Simulation summary

compound; space group; system; theory; calculated band gap [eV]
RaO; Fm-3m; -; HSE; 3.12
Ir4PbGe3; Pm, no. 6; -; GGA-PBEsol; 0.00
AlIn4NAs3Sb; Cm, no. 8; -; r²SCAN; 0.00
(11-20)-oriented Sn3P4 surface; R-3m, no. 166; 6.1 Å thin film; GGA-PBEsol; 0.00